Q: What does a mean-field microkinetic model on r²SCAN+rVV10//rev-vdW-DF2 (worse than guessing on published processes) give for thermal ALD of Rh on Rh(111) using sequential pulses of Rh(hfac)(CO)2, O2 and H2 (doses: 10 Pa for 2 s then 100 Pa for 10 s then 100 Pa for 10 s, with 5 s purges, hfac: hexafluoroacetylacetonate) (remark: this model missed its lab check; depends on steps whose barriers are unknown; the model has no sink for the precursor's carbon, so any that stays limits growth; the slab's lower magnetic state isn't used; self-limited growth)?
A: The net Rh deposition per ALD cycle at 100 °C is 1.5 atoms/nm².